* Mo(110) (clean surface), surface Mo atom (bonded to 10 Mo, and to N of the adsorbate; 0.1 Å above the adsorbate-free surface's top heavy atom; one of 2 alike) beside the adsorbed product of the step SiMe3* → SiMe2* + Me* (earlier: SiMe3(NMe2) dissociates at its bond to NMe2), coverage 0.89 per nm²: PBEsol ΔSCF on r2SCAN+rVV10 geometries (remark: its lab check passed, but had no case like this; the product may have lower forms) Fermi-referenced Mo 3d5/2 XPS binding energy calibrated to a single measured peak 227.76 eV, Mo 3d5/2 binding energy shift relative to the substrate peak -0.14 eV